Simulation summary

formula, symmetry, case, functional, remark, result
SiO2(101) surface (α-cristobalite) bearing 4.9 OH/nm² as single silanols, -, "reaction O-Ta(NMe2)4* + H2O → O-Ta(NMe2)3(OH)* + HNMe2 (co-reactant's ligand exchange; following O-H* + Ta(NMe2)5 → O-Ta(NMe2)4* + HNMe2; the grafted Ta is bonded to one O of the surface), 1.63 nm² cell", transition-state theory on RPBE//r2SCAN+rVV10, r2SCAN+rVV10 missed its lab check on barriers, "log₁₀ of the rate of crossing the barrier from the gas, per free site, in s⁻¹, at p = 1 Torr and T = 100 °C -2.0; log₁₀ of the rate of crossing the barrier from the gas, per free site, in s⁻¹, at p = 1 Torr and T = 200 °C -1.2; log₁₀ of the rate of crossing the barrier from the gas, per free site, in s⁻¹, at p = 1 Torr and T = 300 °C -0.7; log₁₀ of the rate of crossing the barrier from the gas, per free site, in s⁻¹, at p = 1 Torr and T = 400 °C -0.4; log10 of the surface reaction rate constant in s⁻¹, starting from the adsorbed state, at 100 °C 5.2; log10 of the surface reaction rate constant in s⁻¹, starting from the adsorbed state, at 200 °C 6.7"
cobalt disilicide, No. 225, neutral cobalt vacancy, PBEsol on r2SCAN geometries, not checked against measurements, formation energy referenced to bulk Co 2.29 eV
aqueous cleavage of the Ge-H bond of GeH(GeH3)2-H (a cluster model of germanium) by water (helped by H3PO4), -, "3 further explicit waters, etchant at 1 mol/L, direct path with no adduct", ωB97M-V/SMD//B3LYP-D4, this method missed its lab check, Gibbs energy of the activated complex minus that of the isolated reactants at 25 °C (Ge–O formation and Ge–H rupture with 3-fold hydrogen transfer) 157.6 kJ mol⁻¹; G(product complex) − G(separated reactants) at 25 °C 23.5 kJ mol⁻¹
amorphous InGaZnO4, -, "In atom (bonded to 5 O; to 6 O without the defect; 3.60 Å from the defect) at an O vacancy (charge +2; the missing O was bonded to 2 In and 2 Zn; nearest metals Zn at 2.2 Å, In at 2.4 Å, In at 2.4 Å, Ga at 3.0 Å and Zn at 3.5 Å)", r²SCAN, "such values missed their lab check, which had only other elements; a learned potential made the glass; includes a lasting rearrangement of the glass", ¹¹⁵In C_Q 238 MHz; η_Q 0.41
the reaction Ru(acac)* → Ru(CH3C(O)CHC(CH2)O)* + H* on Ru(0001), -, acac: acetylacetonate, rev-vdW-DF2, this method puts whole depositions too far uphill, "surface reaction energy ΔE, each adsorbate in its own cell -0.72 eV"
solution equilibrium [Hf(OH)6]^2- + C2H2O4 <=> [Hf(C2O4)(OH)4]^2- + 2 H2O with water as the solvent, -, "ligand, in any protonation state: oxalate", PBE0-D3(BJ)/SMD//B3LYP-D4 with 12 explicit outer waters, "not checked against measurements, and ωB97M-V/SMD's mean absolute error on binding constants is 1.8 log units; a structure keeps a stray imaginary mode", log K value for the reaction at 25 °C 16.2
cyclic adsorbate cyclo[CH2CH2CH2CHCH] on a Ni(111) slab, -, -, detailed balance with unit sticking on rev-vdW-DF2, this method missed its lab check on binding energies, log10 of the desorption rate constant in s⁻¹ at 200 °C 5.5; log10 of the desorption rate constant in s⁻¹ at 300 °C 7.6; log10 of the desorption rate constant in s⁻¹ at 400 °C 9.0
Cu2O(100) with 5.6×10¹⁴ cm⁻² bridging OH (copper native oxide model), -, "reaction C6H11O* + H2O → C6H12O + OH* at a full inhibitor layer of 3-hexyne (bound by hexyne + H* → C6H11*; 2.8 per nm²), 1.43 nm² cell, gas at 10 Pa", transition-state theory on HSE06-D3(BJ)//r2SCAN+rVV10, r2SCAN+rVV10 missed its lab check on layers' densities and losses; the adsorbed and transition states count from slightly different forms of the surface; the reference surface relaxed to a lower form, "log10(net TOF / s⁻¹) at 150 °C, without competing reactions -5.1; log10(net TOF / s⁻¹) at 250 °C, without competing reactions -4.0; log10(net TOF / s⁻¹) at 350 °C, without competing reactions -3.3; log10(net TOF / s⁻¹) at 450 °C, without competing reactions -2.7"